Calculated properties

compound & space group & functional & remark & formation energy per atom [eV/atom] \\
\hline
IrCo$_2$GeSi$_2$ & P4mm, #99 & MS-PBEl & - & -0.3 \\
LaCo$_2$Si (lanthanum cobalt silicide) & R$\bar{3}$m, #166 & r²SCAN & - & -0.4 \\
Sr2SeH2 & I4/mmm & r²SCAN & - & -1.3 \\
Ga$_2$AsSb & P4/nmm, #129 & GGA-PBEsol & - & 0.0 \\
Y$_2$ZnSi$_2$ (yttrium zinc silicide) & Immm, #71 & r²SCAN+D3(BJ)-ATM & - & -0.7 \\
Sc$_2$Al$_2$BiSb (scandium aluminum bismuth antimonide) & I4mm, #107 & PET-OMat-S (machine-learned potential) & - & -0.4 \\
intermetallic NbNi$_2$ & Cmcm, #63 & RPA@r²SCAN & - & -0.2 \\
MgCd$_2$ZnS$_4$ (magnesium cadmium zinc sulfide) & Pm, #6 & TPSS & doubtful: it includes the strain energy of another functional's geometry & -0.9 \\